Formula	Case	Theory	Nuclear quadrupole coupling constant C$_Q$ of ⁷³Ge [MHz]	Site spin magnetisation (Voronoi-cell integration) [electrons]
alpha-quartz germanium dioxide	Hf-N pair (HfGe–NO), charge +1, spin 1, about C1 symmetry, nucleus: Ge with 3 O at 1.73 Å and 1 N at 1.90 Å, 1.9 Å from the atom with the most spin	r2SCAN on HSE06 geometries	-17.8	-0.006